## amorphous SiO2 surface model (OH coverage = 4.1 nm⁻²), band of the symmetric C-H stretch of CH3 bonded to Si (2 modes per cell) at the reacting site after the step O-H* + SiMe3(NEt2) → O-SiMe2(NEt2)* + CH4, computational cell 1.5 nm² in area
DFT-PBEsol results
remark: one small patch, and a learned potential made the glass; the product may have lower forms
bond length averaged over the stretching bonds: 1.103 Å